First-principles data

r²SCAN gives an Y-for-Ra substitution in tetragonal RaAl2Te4 (I422) (1 in every 4 substituted) (remark: doubtful) a total spin moment ms of the cell of 0.500 μB and a largest atomic spin magnetic moment of 0.197 μB.
r²SCAN+rVV10 gives a Li-for-Zn substitution in rhombohedral ZnMn3O7 (R-3) (1 in every 4 substituted) (remark: not the ground state) a total spin moment ms of the cell of 35 μB and a largest atomic spin magnetic moment of 2.637 μB.
r²SCAN predicts that Zn substituting for Na in NaLaTl2I6 (R3) (1 in 4) has a total spin moment ms of the cell of 1 μB and a largest atomic spin magnetic moment of 0.305 μB.
OFR2 gives a P-for-B substitution in tetragonal magnesium boron nitride (Mg3BN3) (P4/mmm) (1 in every 8 substituted) (remark: doubtful: the moment doesn't fit the electron count, so bands are partly filled on this k-mesh) a total spin moment ms of the cell of 1.333 μB and a largest atomic spin magnetic moment of 0.120 μB.
r²SCAN+D3(BJ)-ATM predicts that a neutral Mg vacancy (next to 3 S and 1 Se) in Mg3Zn4S2Se5 (R3m) (42-atom cell) (remark: doubtful: the moment doesn't fit the electron count, so bands are partly filled on this k-mesh) has a total spin moment ms of the cell of 1.75 μB and a largest atomic spin magnetic moment of 0.443 μB.
PBEsol gives Zn substituting for Ga (next to 1 N) in Ga3AlNP3 (P3m1) (1 in 12) (remark: doubtful) a total spin moment ms of the cell of 0.086 μB and a largest atomic spin magnetic moment of 0.008 μB.
r²SCAN predicts that a neutral Ca vacancy in Ca2VO3 (C2/m) (48-atom cell) (remark: doubtful) has a total spin moment ms of the cell of 0.136 μB and a largest atomic spin magnetic moment of 2.263 μB.
HSE06 predicts that Sb substituting for Ni in 2H-BaNiO3 (P63/mmc) (1 in 12) has a total spin moment ms of the cell of 1 μB and a largest atomic spin magnetic moment of 0.426 μB.